Calculated properties

| crystal | case | theory | remark | result |
|---|---|---|---|---|
| Al(MeCp)(CH3)2 adsorbed on Al-terminated D023-ZrAl3(110) | - | rev-vdW-DF2 | some starts fell apart, so it may be short-lived | ΔE_ZPE upon adsorption 0 eV; q_ads (Bader) -1.16 e; work function change upon adsorption at one adsorbate per 1.47 nm² -0.57 eV; wavenumber of the stiffest harmonic adsorbate mode 3123 cm⁻¹ |
| MoCl4/MoSi2(110) (tetragonal phase, Mo/Si-terminated) | - | rev-vdW-DF2 | - | ΔE_ZPE upon adsorption 0.03 eV; q_ads (Bader) -1.24 e; work function change upon adsorption at one adsorbate per 1.25 nm² 0.47 eV; wavenumber of the stiffest harmonic adsorbate mode 316 cm⁻¹ |
| CH2CHCHCCH2 on η2-CuAl(001) with mixed Al/Cu termination (cell axes ordered b < c < a) | - | rev-vdW-DF2 | - | ΔE_ZPE upon adsorption 0.03 eV; q_ads (Bader) -1.84 e; work function change upon adsorption at one adsorbate per 1.23 nm² -0.16 eV; wavenumber of the stiffest harmonic adsorbate mode 3036 cm⁻¹ |
| Ru(tmm)(CO)3 adsorbed on Al/Ru-terminated RuAl(110) | tmm: trimethylenemethane | rev-vdW-DF2 | a pose with a barely broken bond is lower; some starts fell apart, so it may be short-lived | ΔE_ZPE upon adsorption -0.06 eV; q_ads (Bader) -1.85 e; work function change upon adsorption at one adsorbate per 1.77 nm² -0.02 eV; wavenumber of the stiffest harmonic adsorbate mode 3108 cm⁻¹ |
| CpH/Al-terminated Ni2Al3(10-11) | - | rev-vdW-DF2 | - | ΔE_ZPE upon adsorption 0.02 eV; q_ads (Bader) -1.46 e; work function change upon adsorption at one adsorbate per 1.21 nm² -0.24 eV; wavenumber of the stiffest harmonic adsorbate mode 3095 cm⁻¹ |
| CO adsorbed on the Ir (100) facet | - | rev-vdW-DF2 | - | ΔE_ZPE upon adsorption 0.08 eV; q_ads (Bader) -0.13 e; work function change upon adsorption at one adsorbate per 1.19 nm² 0.08 eV; wavenumber of the stiffest harmonic adsorbate mode 2000 cm⁻¹ |
| cyclo[CH2CH2CH2CHCH] adsorbed on Mo/N-terminated β-Mo2N(001) | - | rev-vdW-DF2 | - | ΔE_ZPE upon adsorption -0.04 eV; q_ads (Bader) -0.55 e; work function change upon adsorption at one adsorbate per 1.08 nm² -0.53 eV; wavenumber of the stiffest harmonic adsorbate mode 3020 cm⁻¹ |
| SiI3N(CH3)2 adsorbed on Ti5Si3(0001) exposing both Si and Ti atoms | - | rev-vdW-DF2 | the program warned about an electronic state | ΔE_ZPE upon adsorption 0.02 eV; q_ads (Bader) -0.24 e; work function change upon adsorption at one adsorbate per 1.44 nm² -0.49 eV; wavenumber of the stiffest harmonic adsorbate mode 3027 cm⁻¹ |
| Si(CH3)3(N(C(CH3)(NCH3))(CH3)) on Ni(111) | - | rev-vdW-DF2 | - | ΔE_ZPE upon adsorption 0.01 eV; q_ads (Bader) -0.33 e; work function change upon adsorption at one adsorbate per 1.32 nm² -1.32 eV; wavenumber of the stiffest harmonic adsorbate mode 3038 cm⁻¹ |
| Al(CH3CH(CH2)CH3)2(acac) adsorbed on Al-terminated NiAl(100) | acac: acetylacetonate | rev-vdW-DF2 | - | ΔE_ZPE upon adsorption -0.06 eV; q_ads (Bader) -2.00 e; work function change upon adsorption at one adsorbate per 1.49 nm² -0.54 eV; wavenumber of the stiffest harmonic adsorbate mode 3044 cm⁻¹ |
| CH3OH adsorbed at the Si-terminated ZrSi2(021) surface, indexed with c < a < b | - | rev-vdW-DF2 | - | ΔE_ZPE upon adsorption 0.04 eV; q_ads (Bader) -0.05 e; work function change upon adsorption at one adsorbate per 0.92 nm² -0.84 eV; wavenumber of the stiffest harmonic adsorbate mode 3413 cm⁻¹ |